Compound, Space group, Case, Functional, Remark, Result, expt.
cesium potassium bromide (CsK3Br4), Im-3m, -, PBE, -, electron effective mass 0.35 m_0, -
chromium titanium hafnium nitride (CrTiHfN3), Imm2, "(0 1 0) slab, 6.5 Å thick film", vdW-DF-cx, -, electronic density of states near the Fermi level (within about 0.2 eV) 0.405 states/eV per atom; electron spin polarization in an energy window around EF -4.52 %; largest single-site spin moment (m_max) 2.981 μ_B, -
Nb2CN, Imma, -, r2SCAN, -, a-axis length 6.305 Å; lattice parameter b 8.912 Å; lattice constant c 6.289 Å, -
hexagonal Na3Sb, -, "point defect Mg_Na (11-fold site), on 1 of 18 sublattice sites", HSE03, -, calculated largest Eg near the Fermi energy 0.677 eV; calculated energy of the lowest unoccupied state relative to the highest occupied state 0.000 eV, "Na3Sb (hexagonal, P63/mmc): band gap = 1.1 eV (n-type photocathode)"
manganese phosphide (MnP), -, "(100) slab, thickness ≈ 8 Å, B substituted for the outermost P", PBE, -, workfunction 4.85 eV, -
iridium silicide (IrSi2), Fm-3m, "(1 1 1) slab, 6.6 Å thick film", PBEsol, -, surface energy 1.14 J m-2, -
L10 ZnPt, -, "(1 1 0) slab, 18.3 Å thick film", PBE, -, mean nearest-neighbour (NN) spacing 2.677 Å; geometric slab thickness excluding atomic radii 16.46 Å; minimum interatomic distance 2.623 Å, -
Sn2SiGeO8, Pmmm, -, LDA, -, electron effective mass 0.23 m_0, -
CuZrSiAs, P4/nmm, "neutral point defect V_Cu, supercell of 32 atoms", PBE, -, "avg. 1NN radial relaxation around the defect (+ outward, − inward) -0.053 Å; displacement d_max of the most displaced host atom 0.068 Å", -
TiHfGe2Si2, F222, "(1 1 0) slab, 6.5 Å thick film", PBEsol, -, workfunction 4.64 eV, -
SiGe, P3m1, "neutral point defect V_Si (site 2 of 6), supercell of 48 atoms", PBE, "doubtful: the moment doesn't fit the electron count, so bands are partly filled on this k-mesh", net spin magnetization integrated over the cell 0.513 μ_B; largest single-site spin moment (m_max) 0.066 μ_B, -
magnesium zinc oxide (Mg2Zn5O7), R3m, "neutral point defect V_O (site 1 of 7), 42-site supercell, all Δμ = 0 relative to the elemental phases", PBEsol, -, formation energy E_f 5.32 eV, -